{"compound": "Zr5AlSb3", "space_group": "P63/mcm", "system": "r2SCAN structure", "method": "r²SCAN + Boltzmann transport with a constant mean free path", "remark": "not checked against measurements", "transverse orbital magnetoresistance Δρ/ρ at Bλ = 100 T nm (averaged over three axes) [%]": 5.6, "transverse orbital magnetoresistance Δρ/ρ at Bλ = 1000 T nm (averaged over three axes) [%]": 110, "longitudinal orbital magnetoresistance Δρ/ρ at Bℓ = 100 T nm, averaged over three axes [%]": 2.7, "longitudinal orbital magnetoresistance Δρ/ρ at Bℓ = 1000 T nm, averaged over three axes [%]": 27}
{"compound": "the reaction cyclo[C(CH3)(NCH3)N(CH3)Si]* → SiN(C(CH3)(NCH3))(CH3)* on Ru(10-11)", "method": "harmonic transition-state theory on rev-vdW-DF2", "remark": "this method missed its lab check on barriers; DFT didn't follow the whole path", "log10 kr (s⁻¹) for the reverse reaction at 300 °C": 4.9}
{"compound": "α-quartz silicon(IV) oxide", "system": "lead dopant on a silicon site (Pb_Si), in its lowest form at each charge", "method": "DD-r²SCAN", "remark": "the supercell may bias an open shell's anisotropy; not checked against measurements", "lowest eigenvalue of the elastic dipole tensor in charge state -1, with the Fermi level at the VBM (positive for lattice expansion) [eV]": 0.7, "intermediate principal value of the elastic dipole tensor (positive = expansive) for charge state -1, Fermi level at the VBM [eV]": 8.5, "largest elastic dipole eigenvalue at charge -1, Fermi energy at the valence-band maximum (positive if the lattice expands) [eV]": 10.8}
{"compound": "alpha-trisilicon tetranitride", "system": "arsenic dopant on a silicon site (As_Si), on the 6c site with 4 N neighbours at a mean 1.74 Å", "method": "G0W0@r²SCAN + r²SCAN relaxation energies", "remark": "an unsure finite-size correction; the host's gap may be too narrow; not converged with the cell's size; not checked against measurements", "transition level ε(-/3-) measured from the VBM [eV]": 5.58}
{"compound": "cleavage of hydrogen from surface-bound CH₃OH, with CH₃O and H both staying adsorbed, on θ-CuAl₂(001) terminated by aluminum", "method": "rev-vdW-DF2", "length of the breaking O-H bond in the transition state [Å]": 1.33, "ν_imag of the transition state (magnitude, slab frozen) [cm⁻¹]": 1238, "transition-state net Bader charge of the adsorbate [e]": -1.03, "zero-point energy correction to the forward activation energy [eV]": -0.19}
{"compound": "gas-phase ion-pair formation e⁻ + Nb(NtBu)(OH)3 → Nb(NtBu)(OH)2⁺ + OH⁻ + e⁻", "method": "r²SCAN-D4//ωB97X-D3(BJ)", "remark": "not checked against measurements", "thermochemical threshold at 0 K [eV]": 10.05}
{"compound": "outward diffusion of O at the Rh(110) surface", "system": "1.6 O atoms/nm², from its most stable site up to 2.15 Å deep to that on the surface", "method": "BEEF-vdW on rescaled rev-vdW-DF2 geometries", "zero-point-exclusive overall barrier height [eV]": 0.51}
{"compound": "wet-chemical Si-H bond oxidation by aqueous Br₂ in a SiH(SiH₃)₂-H cluster representing silicon", "system": "3 further explicit waters, etchant at 1 mol/L, one-step oxidation", "method": "ωB97M-V/C-PCM//B3LYP-D4", "remark": "this method missed its lab check", "relative Gibbs energy of the pre-reactive complex (25 °C, separated reactants as zero) [kJ/mol]": 33.4, "Gibbs free energy of the product complex relative to the separated reactants at 25 °C [kJ/mol]": -209.0}
{"compound": "amorphous In-Ga-Zn-O (In:Ga:Zn = 2:1:1)", "system": "O atom (bonded to 1 Ga and 2 Zn; 3.24 Å from the defect) at an O vacancy holding one H (charge +1; as H on metal; the missing O was bonded to 1 In, 1 Ga and 1 Zn; nearest metals Ga at 1.8 Å, In at 2.3 Å, Zn at 2.6 Å, Ga at 3.3 Å and Zn at 3.5 Å)", "method": "LAK on r²SCAN geometries", "remark": "such values missed their lab check; a learned potential made the glass", "NQCC C_Q for ¹⁷O [MHz]": 4.08}
{"compound": "amorphous In-Ga-Zn oxide (In:Ga:Zn = 2:1:3)", "system": "In atom (neighbours O at 2.11, 2.19, 2.22, 2.23, 2.24 and 2.35 Å; nearest metal Ga at 3.00 Å; 6.24 Å from the defect) at an O vacancy holding one H (charge 0; as H on metal; the missing O was bonded to 3 In and 1 Zn; nearest metals In at 2.0 Å, In at 2.1 Å, Zn at 2.4 Å, Zn at 3.2 Å and Zn at 3.2 Å)", "method": "r²SCAN", "remark": "a learned potential made the glass; it may ionize in a larger cell; this form is never the stable one in HSE06", "spin-up minus spin-down s-electron count in the atomic PAW sphere [electrons]": 0.002, "p-projected spin density integrated over the atomic PAW sphere [electrons]": 0.000, "d-projected spin population within the atomic PAW sphere [electrons]": 0.000}
{"compound": "amorphous InGaZnO₄", "system": "O atom (bonded to 2 In, 1 Ga and 1 Zn; 3.33 Å from the defect) at interstitial H (charge -1; as H on metal; nearest metals Zn at 1.6 Å, Zn at 1.8 Å, In at 2.7 Å, In at 2.7 Å and Zn at 3.2 Å)", "method": "r²SCAN", "remark": "such values missed their lab check; a learned potential made the glass; usually not the lowest form at this charge; includes a lasting rearrangement of the glass", "NQCC C_Q for ¹⁷O [MHz]": 1.97, "EFG tensor asymmetry": 0.45}
{"compound": "P replacing Ni at the Σ9 (221) symmetric tilt boundary about [11̄0] in CsCl-type NiAl", "system": "substituting on the most open Ni site, one solute atom per 0.74 nm²", "method": "r²SCAN", "remark": "not checked against measurements", "solute segregation energy, referenced to a substitutional site in bulk NiAl (negative values favour segregation) [eV]": -1.07}